Calculated properties

At the rMS-RPBEl level, AuSn$_2$ (space group R$\bar{3}$m, No. 166) shows a calculated band gap of 0.00 eV. In the lab, AuSn2 (Pbca) shows a band gap of 0 eV (a metal, no gap).
According to HISS, BaSrCa$_2$P$_2$O (space group I4mm, No. 107) has a calculated band gap of 1.77 eV.